First-principles data

We ran SevenNet-0 (machine-learned potential) on Sc4Pt2Ag (space group R-3m) and found that its minimum optical phonon frequency ω_min at the Γ point (imaginary modes negative) is 55.50 cm^-1.
When tetragonal Sc4PdAg3 (space group P4/mmm) is calculated with PET-OMat-S (machine-learned potential), the minimum optical phonon frequency ω_min at the Γ point (imaginary modes negative) is 55.77 cm^-1.